1. a-InGaZnO₄, In atom (bonded to 5 O; to 6 O without the defect; 2.53 Å from the defect) at an O vacancy (charge +2; the missing O was bonded to 2 In, 1 Ga and 1 Zn; nearest metals Zn at 2.5 Å, In at 2.5 Å, Ga at 2.7 Å, In at 2.8 Å and Zn at 3.1 Å): r2SCAN (remark: such values missed their lab check, which had only other elements; a learned potential made the glass) ¹¹⁵In NMR quadrupolar coupling parameter C_Q 306 MHz, asymmetry η_Q of the quadrupole coupling tensor 0.12
2. bare Cu(111), reaction [C2F3O2]* + HfCp(NMe2)3 → NMe2* + [C2F3O2]Hf(C5H5)(NMe2)2* (HfCp(NMe2)3 = (cyclopentadienyl)tris(dimethylamido)hafnium) at a full inhibitor layer of CF3COOH (bound by CF3COOH → C2O2F3* + ½ H2; 6.1 per nm²), less one molecule per cell,, 1.48 nm² cell: optB88-vdW//r²SCAN+rVV10 (remark: not checked against measurements; from a constrained structure, not a true saddle) TS energy relative to separated reactants 0.50 eV
3. gas-phase reaction SiH(CH3)3 → Si(CH3)3 + H: ωB97M(2)//PBE0-D3(BJ) (remark: not checked against measurements) reaction enthalpy Δ_rH at T = 298 K 397.2 kJ/mol
4. gaseous InF3(NHMe2)⁺, doublet, in loosely held pieces, cation of: (dimethylamine)trifluoroindium: ωB97X-D3(BJ) zero-point energy correction 2.632 eV
5. clean W(110), HfCl4 adsorbed on a full inhibitor layer of isopropanol (bound by iPrOH → C3H7O* + ½ H2; 4.0 per nm²), less one molecule per cell,, 1.48 nm² supercell: transition-state theory on optB88-vdW//r²SCAN+rVV10 (remark: not checked against measurements; with estimated vibrations) log10 k_des (k_des in s⁻¹) for desorption of the intact molecule at 150 °C 12.3
6. CsCl-type RuAl(110)–rock-salt TaN(111)–CsCl-type RuAl(110) trilayer with 7 atomic planes of N-terminated TaN, bottom/middle/top, surface cell ratio 8:12:8, ε_max = 3%, in-plane rotation of close-packed rows between adjacent crystals 7° (lower interface), 7° (upper interface): r²SCAN + Landauer transport (remark: this method missed its lab check on sharp joins of pure metals; an idealized interface; a layer is distorted or partly rebuilt; it has moments that may be an artifact) specific resistance (resistance × area) 4.88 fΩ m², mean electron reflectivity 86.9 %, ballistic Landauer conductance per unit area 0.1779 ×10¹⁵ S/m²
7. TiN(111) with a mixed O/OH termination (O:OH = 2:1) filling all sites of the next N layer, surface O atom (bonded to 3 Ti, and to Si of the adsorbate; 0.1 Å above the adsorbate-free surface's top heavy atom) beside the adsorbed product of the step O-H* + SiMe3(NMe2) → O-SiMe3* + HNMe2, adsorbate coverage of 1.08 per nm²: RPBE ΔSCF on r²SCAN+rVV10 geometries (remark: its lab check passed, but had no case like this; an idealized termination; the product may have lower forms) binding energy of the O 1s photoemission line (zero at the Fermi level, calibrated using one measured line) 531.45 eV
8. the aqueous cleavage of the Si-N bond of SiH3-NHSiH3 (a cluster model of hydrogen-rich nitride or polysilazane) by water, 3 further explicit waters, in pure water, associative path: r²SCAN-D4/SMD//B3LYP-D4 (remark: this method missed its lab check) Gibbs free energy of the reactant complex relative to the separated reactants at 25 °C 19.0 kJ/mol, Gibbs free energy of the first transition state (Si-O bond formation and 4 H transfers) relative to the separated reactants at 25 °C 82.3 kJ/mol, G(first intermediate, adduct) − G(separated reactants) at 25 °C 8.5 kJ/mol, G_rel(TS2) at 25 °C (Si–O bond making, isolated reactants = 0) 86.3 kJ/mol, ΔG of the second intermediate vs. separated reactants (adduct, 25 °C) 67.3 kJ/mol, ΔG_PC relative to isolated reactants (T = 25 °C) -11.4 kJ/mol
9. α-GaN, Ge–vacancy defect pair (Ge_Ga–V_Ga), lowest-energy structure taken separately for each charge: DD-r²SCAN (remark: not checked against measurements) lowest principal value of the force dipole tensor at defect charge q = 0 (positive when it dilates the crystal) -0.2 eV, intermediate principal elastic dipole component, charge 0 (sign convention: positive = expansive) 1.1 eV, largest eigenvalue of the defect force-dipole tensor at charge 0 (positive when the defect expands the lattice) 4.5 eV
10. baddeleyite-type HfO₂, Ti–F defect pair (Ti_Hf–Fᵢ), lowest-energy structure taken separately for each charge: DD-r²SCAN (remark: the supercell may bias an open shell's anisotropy; not checked against measurements) biaxial strain coefficient of the formation energy ((001) plane, tensile strain positive) in charge state -2, Fermi energy at the valence-band maximum 11 meV/%, ∂E_form/∂ε for [100] uniaxial loading with free lateral relaxation, tensile strain positive, charge -2, Fermi energy at the VBM -45 meV/%
11. gas-phase ion-pair formation e⁻ + InMePh → InPh⁺ + CH3⁻ + e⁻: B2GP-PLYP-D3(BJ)//ωB97X-D3(BJ) (remark: not checked against measurements) thermodynamic threshold energy at 0 K 8.30 eV
12. freestanding (101)-oriented tetragonal Hf₀.₅Zr₀.₅O₂ (P42/nmc) thin film with a thickness of 6 cation layers, indexed on a 3.6 × 3.6 × 5.2 Å cell, Hf and Zr in alternate planes, bare, doped with 2 La for Hf and 1 O vacancy per 45 Å² cell, dopants in the second cation layer: LDA on r²SCAN+rVV10 geometries (remark: not checked against measurements; the doped film is only metastable) solution energy (hexagonal La₂O₃ consumed, monoclinic HfO₂ formed) -0.528 eV per La, change in E_vac(dopant side) − E_vac(far side) due to doping -1.21 eV
13. otherwise H-terminated Si₀.₇₅Ge₀.₂₅(001)-(2×1), coherently strained to Si (−1.0% strain), reaction Si2H6(g) → SiH3* + SiH3* (dissociative adsorption) at the two atoms of one dimer (bare Si and bare Si), 2.36 nm² surface cell: transition-state theory on ωB97M-V//r²SCAN+rVV10 with a CCSD(T) cluster correction (remark: r2SCAN+rVV10 missed its lab check on barriers; one random arrangement of the alloy) log k (base 10, s⁻¹) referenced to the adsorbed state, T = 800 °C 9.5, log k (base 10, s⁻¹) referenced to the adsorbed state, T = 1000 °C 10.0
14. electron-attachment-induced cleavage of vapor-phase AlF₃(C₂H₄) into neutral AlF₂(C₂H₄) and the atomic fluorine anion: CCSD(T)//ωB97X-D3(BJ) (remark: not checked against measurements) thermodynamic threshold energy at 0 K 3.02 eV
15. the reaction CO* → C* + O* on Ir(111): harmonic transition-state theory on optB88-vdW//rev-vdW-DF2 (remark: the same calculation in rev-vdW-DF2 missed its lab check on barriers) log10 of the forward rate constant in s⁻¹ at 200 °C -21.7, log10 of the forward rate constant in s⁻¹ at 300 °C -15.8, log10 of the forward rate constant in s⁻¹ at 400 °C -11.7, log10 of the backward rate constant in site⁻¹ s⁻¹ at 300 °C and unit coverages -3.0, log10 of the reactive uptake coefficient per gas-surface collision at T = 300 °C -13.5
16. (101) surface of α-cristobalite SiO₂ bearing 2.4 trimethylsiloxy and 2.4 OH groups per square nanometer, surface Si atom (bonded to O and 2 C, and to C of the adsorbate; 1.4 Å below the adsorbate-free surface's top heavy atom) beside reacted 3-hexyne (turned into C7H13 (with CH3 from the slab, on Si)), adsorbate coverage of 0.61 per nm²: r²SCAN on r²SCAN+rVV10 geometries (remark: one of several forms of this termination; other products may be lower) ground-state QTAIM charge of Si 2.89 e, atoms-in-molecules (AIM) charge on Si with the core vacancy present and its charge counted 2.11 e
17. single gas-phase pair of neutral Sb and Ir atoms, lowest-lying state found, rV(r)/(Z_1Z_2) in atomic units: scalar-relativistic r²SCAN (remark: not checked against measurements; lacks spin-orbit coupling, which matters here) screening function φ(1.8 Å) 0.000137, screening function φ(2 Å) -4.4e-05, screening function φ(2.2 Å) -0.000112
18. AlH₂F* dissociation to AlHF* + H* on the (110) face of the γ phase of TiAl, Al-terminated: harmonic transition-state theory on RPBE//rev-vdW-DF2 (remark: a bond is so stretched that an adsorbate may be little more than its pieces) log10 of the forward rate constant in s⁻¹ at 200 °C 12.1, log10 of the forward rate constant in s⁻¹ at 300 °C 12.4, log10 of the forward rate constant in s⁻¹ at 400 °C 12.5
19. MoBr₄ on I-precovered Mo(110) (5.3 I/nm²), surface cell area 1.12 nm²: rev-vdW-DF2 (remark: the layer rearranges into a higher form than its reference, and a lower one may exist) shortest bond from adsorbate Mo to surface Mo 2.73 angstrom, minimum bond length from adsorbed-species bromine to surface molybdenum 2.58 angstrom, r_max(Mo–Br), adsorbate-internal bonds 2.64 angstrom
20. Ru(CH₂CHCHCH)_ads on ruthenium (101̄1): r²SCAN+rVV10//rev-vdW-DF2 (remark: the same calculation in rev-vdW-DF2 missed its lab check) formation energy with Ru(s), CH₄(g) and H₂(g) as reference states 3.52 eV
21. gaseous W(CO)4, name: tetracarbonyltungsten: ωB97M-V without VV10//ωB97X-D3(BJ) (remark: not checked against measurements) static isotropic electronic polarizability α_iso 16.7 Å^3
22. Ta (Im3̄m), suspended (110)-oriented film, 0.23 nm in thickness,, 1 ML thick: r2SCAN (remark: not checked against measurements) excess energy with respect to bulk at 0 K 3.049 eV atom⁻¹, (E − E_bulk)/A at 0 K (A the nominal surface area) 3.15 J/m^2
23. GaAs (F-43m) at 6.25% Ge occupancy of the Ga site (1.4×10²¹ Ge atoms per cm³), neutral dopants in a periodic supercell, undoped r2SCAN lattice parameters, without SOC: HSE06 on r²SCAN geometries (remark: this method missed its lab check) calculated ΔE_g on doping (host-like band edges) -0.237 eV
24. NiBr⁻ → Br⁻ + Ni (gas phase): ωB97M-V//ωB97X-D3(BJ) (remark: not checked against measurements; the double hybrid and the other functionals disagree; a ground state's spin is unsure) dissociation energy D_0 1.57 eV